BeCuS₂ (P-4m2) by HSE06 (remark: doubtful: it includes the strain energy of another functional's geometry) -> ΔH_mix relative to BeS (F-43m) and CuS (F-43m) 41.70 meV per atom
FeSi-type PdAl, substitutional Co impurity at the Al site, 1 in every 16 substituted by r²SCAN -> DOS within ~0.4 eV of EF 0.313 states/eV per atom, spin polarization around the Fermi energy -0.95 %, total spin moment ms of the cell 2.285 μB, maximum local spin moment 2.235 μB
CuAsSe (Pnma), neutral Cu interstitial, 24-site supercell by HSE06 -> DOS within ~0.4 eV of EF 0.096 states/eV per atom
ZrFeCo₄ (F-43m), substitutional Zn impurity at the Fe site, 1 in every 4 substituted by PBEsol+DMFT -> maximum long-time d-shell magnetic moment in the paramagnetic phase 2.650 μB, max. instantaneous d moment 2.824 μB